Simulation summary

| Formula | Case | Theory | Remark | ²⁹Si HFC Axx (principal value of smallest magnitude) [MHz] | ²⁹Si A-tensor principal component of second-largest magnitude [MHz] | ²⁹Si A-tensor eigenvalue of greatest magnitude [MHz] |
|---|---|---|---|---|---|---|
| Si | point defect Cd_{Si}, charge 0, spin 1, about C3v symmetry, nucleus: Si with 4 Si at 2.36 Å, 3.73 Å from the atom with the most spin, mean of 6 alike | HSE06 | the ground state is unsure; the isotropic part lacks core polarization | -5.77 | -6.01 | -13.3 |